a-HfO2 (6.7 OH/nm²), (cyclopentadienyl)trimethoxohafnium adsorbed on a full inhibitor layer of acetic acid (bound by AcOH + OH* → C2H3O2* + H2O; 6.7 per nm²), less one molecule per cell,, cell footprint 1.19 nm² / optB88-vdW//r²SCAN+rVV10 (remark: not checked against measurements; includes a rearrangement of the surface; one patch of a glass that a learned potential made) / molecular E_ads, negative for exothermic adsorption -0.97 eV
clean Ru(0001), tris(acetylacetonato)ruthenium adsorbed on a full inhibitor layer of (dimethylamino)trimethylsilane (bound by SiMe3(NMe2) → SiC5H14N* + ½ H2; 1.9 per nm²), less one molecule per cell,, 1.57 nm² slab cell, gas phase at 10 Pa / transition-state theory on rev-vdW-DF2//r²SCAN+rVV10 (remark: not checked against measurements; with estimated vibrations) / log₁₀ of the equilibrium fractional surface coverage of the undissociated molecule at 250 °C, reactions excluded -11.1
methylated amorphous SiO2 with 2.8 Si-CH3/nm² and 1.4 OH/nm² (model of SiOCH), reaction O-[C3H9Si]* + Si(OH)(OtBu)3 → O-Si(OtBu)3* + [C3H9Si]OH (Si(OH)(OtBu)3 = tris(tert-butoxy)(hydroxy)silane) at a full inhibitor layer of (dimethylamino)trimethylsilane (bound by SiMe3(NMe2) + H* → SiC3H9* + C2H7N; 0.7 per nm²), cell footprint 1.45 nm² / HSE06-D3(BJ)//r²SCAN+rVV10 (remark: not checked against measurements; a higher saddle may lie on the way; from a constrained structure, not a true saddle; one patch of a glass that a learned potential made; the slab may have a lower form) / apparent barrier (transition state vs. separated reactants) 2.49 eV / barrier height measured from the adsorbed state 3.49 eV
clean TiN (100) facet, reaction Ru(EtCp)(NC4H4) → C11H12NRu* + H* (by C-H scission, on the surface's metal atoms; Ru(EtCp)(NC4H4) = (ethylcyclopentadienyl)(pyrrolyl)ruthenium) at a full inhibitor layer of butanethiol (bound by BuSH → C4H9S* + ½ H2; 5.6 per nm²), less one molecule per cell,, 1.78 nm² slab cell, gas phase at 10 Pa / transition-state theory on rev-vdW-DF2//r²SCAN+rVV10 (remark: not checked against measurements; from a constrained structure, not a true saddle; the final products' energy is unknown; the reference layer relaxed to a lower form; with estimated vibrations) / common logarithm of the net per-site reaction rate in s⁻¹ at 150 °C, competition from other reactions ignored -49.2 / common logarithm of the net per-site reaction rate in s⁻¹ at 250 °C, competition from other reactions ignored -40.0 / common logarithm of the net per-site reaction rate in s⁻¹ at 350 °C, competition from other reactions ignored -33.7
clean W(110), reaction Mo(C6H6)2 → C12H11Mo* + H* (by C-H scission) at a full inhibitor layer of aniline (bound by aniline → C6H6N* + ½ H2; 2.7 per nm²), 1.48 nm² slab cell, gas phase at 10 Pa / transition-state theory on rev-vdW-DF2//r²SCAN+rVV10 (remark: not checked against measurements; a structure isn't fully relaxed; assumes that the H is carried off; the inhibitors move aside, over an unknown barrier; with estimated vibrations) / common logarithm of the net per-site reaction rate in s⁻¹ at 150 °C, competition from other reactions ignored -5.7 / common logarithm of the net per-site reaction rate in s⁻¹ at 250 °C, competition from other reactions ignored -4.7 / common logarithm of the net per-site reaction rate in s⁻¹ at 350 °C, competition from other reactions ignored -4.0
clean Cu(111), tricarbonyl(trimethylenemethane)ruthenium adsorbed on a full inhibitor layer of trichloro(propyl)silane (bound by Si(nPr)Cl3 → SiC3H7Cl2* + Cl*; 2.0 per nm²), less one molecule per cell,, cell footprint 1.48 nm² / transition-state theory on optB88-vdW//r²SCAN+rVV10 (remark: not checked against measurements; with estimated vibrations) / log10(k_des/s⁻¹) for molecular desorption at 150 °C 10.4 / log10(k_des/s⁻¹) for molecular desorption at 250 °C 11.9 / log10(k_des/s⁻¹) for molecular desorption at 350 °C 12.8